Calculated properties

Q: What does DFT-r2SCAN give for an O atom (bonded to 1 In and 2 Ga; to 2 In and 2 Ga without the defect; 3.65 Å from the defect) at interstitial H (charge -1; as a hydroxyl; nearest metals Ga at 2.6 Å, Zn at 2.6 Å, Ga at 2.7 Å, Zn at 2.7 Å and In at 3.0 Å) in non-crystalline InGaZnO4 formed by cooling at 270 kelvin per picosecond (remark: such values missed their lab check; a learned potential made the glass; it may ionize in a larger cell; metals trap two of the electrons, and in HSE06 such forms are almost never as stable as charge +1; includes a lasting rearrangement of the glass)?
A: The oxygen-17 quadrupolar coupling C_Q is 5.72 MHz and the EFG tensor asymmetry is 0.76.